First-principles data

- Al2PAs in R3m, #160, biaxially strained by +1.2% in the (0001) plane ({111} in cubic notation): hybrid DFT (HSE06) calculated width of the largest electronic gap close to EF 2.129 eV, calculated energy gap between occupied and unoccupied states 2.129 eV
- rock-salt BaSe in Fm-3m, (110) surface, 13.9 Å film: DFT (r2SCAN) electron affinity χ 2.0 eV; vs lab value: BaSe (cubic, Fm-3m): electron affinity = 0.95 eV (298 K)
- Ga4TeSeS2 in P3m1, #156: optB88-vdW calculated width of the largest electronic gap close to EF 0.356 eV, calculated energy gap between occupied and unoccupied states 0.356 eV
- HfTiN2 in P4/mmm: DFT-LDA ρ 10.31 g/cm^3, avg. NN distance rNN 2.168 Å, avg. distance from Ti to its 6 NNs 2.172 Å, avg. distance from Hf to its 6 NNs 2.172 Å
- ZnMgO2 in P-6m2, #187, neutral Zn-on-Mg antisite defect, 32 atoms per supercell: hybrid DFT (HSE06) calculated width of the largest electronic gap close to EF 2.926 eV, calculated energy gap between occupied and unoccupied states 2.926 eV; vs lab value: Mg0.5Zn0.5O (alloy): band gap = 4.5 eV (film)
- TiCsI2Cl in P4/mmm, #123: SevenNet-l3i5 (machine-learned potential) bulk modulus B0 23 GPa
- HfPtS4 in P2/m: rev-vdW-DF2 hole conductivity effective mass (directional harmonic mean) 0.570 m_0
- (100)-oriented W3Ge2Si4 surface in Fmm2, #42, 6.9 Å thick film: DFT (PBEsol) avg. NN distance rNN 2.540 Å, vertical distance between the film's topmost and bottommost nuclei 5.031 Å, shortest interatomic distance 2.474 Å